Task: estimate the r2SCAN+rVV10 with HSE06 band edges result for cadmium substituting for indium in In₃AlAs₄ in P-43m (atomically ordered alloy) (remark: spin-orbit coupling matters here, and is left out; may be too deep; only probably shallow; this method missed its lab check).
Answer: (0/-) charge transition level above the VBM 0.11 eV and (0/-) charge transition level below the CBM 0.92 eV

Q: What does RPBE//rev-vdW-DF2 give for an adlayer of atomic I on Al-terminated D023-ZrAl3(110) (1.47 nm² cell) (remark: not checked against measurements; the surface itself rearranges)?
A: The integral formation energy per adsorbate at 6.1 nm⁻², referred to gaseous I2 is -1.18 eV and the integral formation energy per adsorbate at 6.8 nm⁻², referred to gaseous I2 is -1.06 eV.

Q: What does DD-r2SCAN give for the sulfur-vacancy pair (S(P)–Va(Ga)) in zinc-blende GaP (most favourable atomic arrangement for each defect charge) (remark: not checked against measurements)?
A: The relaxation volume for q = -2, EF at the VBM is -10.9 Å3, the ΔV_rel (q = -2, EF = EC) is -5.2 Å3, the biaxial strain coefficient of the formation energy ((001) plane, tensile strain positive) in charge state -2, Fermi energy at the valence-band maximum is 71 meV/%, the strain derivative of the defect formation energy for uniaxial stress along [110] (tensile strain positive), charge state -2, EF at the VBM, minimum over defect orientations is 32 meV/% and the formation energy change per unit tensile strain under [110] uniaxial stress, highest value over orientations, q = -2, EF at the valence band maximum is 37 meV/%.

Task: estimate the rev-vdW-DF2 result for MoO₂Cl₂* dissociation to MoO₂Cl* + Cl* over Si-precovered, Si-terminated Mo₃Si(110) (8.9 adatoms/nm²) (simulation cell of 1.35 nm² in the surface plane) (remark: this method missed its lab check on clean surfaces' barriers; no saddle, as the path falls straight to the products).
Answer: Ea,app along the proposed path (gas-phase reactant as reference) -2.41 eV

Task: estimate the r²SCAN result for an O atom (bonded to 3 Ga and 1 Zn; 3.63 Å from the defect) at an O vacancy (charge 0; the missing O was bonded to 3 Ga; nearest metals Ga at 1.5 Å, Ga at 1.6 Å, Ga at 2.2 Å, Ga at 3.1 Å and Zn at 3.5 Å) in gallium zinc oxide (amorphous, 5 Ga per 1 Zn) (remark: such values missed their lab check; a learned potential made the glass).
Answer: electric quadrupole coupling constant C_Q of the O-17 nucleus -1.70 MHz and electric field gradient asymmetry parameter 0.70

Q: What does ωB97M-V//r2SCAN+rVV10 give for the ligand transfer F* + SiCl4 → Cl* + SiFCl3, which hands Cl to a top Zr atom (originally bonded to 5 F and 3 O; already with 1 Cl in place of as many F) on F-covered monoclinic ZrO₂(-111), 18.0 F atoms/nm² (lateral cell area of 1.33 nm²) (remark: not checked against measurements; the starting surface has a lower form; the surface is metastable, as it has a lower form)?
A: The ΔE_ads before reaction (negative if bound) is -0.50 eV, the energy of the adsorbed product state with respect to the separated reactants is 0.12 eV and the overall reaction energy for the lowest-energy surface structure found, separated reactants to separated products is 0.03 eV.

Task: estimate the r2SCAN+rVV10 result for the reaction H(g) + H* → H2(g) (abstraction by a radical) at a surface Si atom at a step's edge on H-terminated Si(001)-(2×1) with nonrebonded SB steps (4.73 nm² slab cell) (remark: not checked against measurements).
Answer: reaction energy ΔE, separated reactants → separated products -1.19 eV

Task: estimate the harmonic transition-state theory on RPBE//rev-vdW-DF2 result for the reaction SiHCl3* → SiCl3* + H* on Si-terminated IrSi(011) (axes b < a < c) precovered with 2.5 CH2CHCH2 per nm² (simulation cell of 1.57 nm² in the surface plane) (remark: the saddle has no imaginary mode on a rigid slab; may be too fast, as any rise to the separated fragments isn't counted; the reactant is unbound in this method, so this means little).
Answer: decadic logarithm of the forward rate coefficient in s⁻¹ at 200 °C -1.8, decadic logarithm of the forward rate coefficient in s⁻¹ at 300 °C 0.7 and decadic logarithm of the forward rate coefficient in s⁻¹ at 400 °C 2.4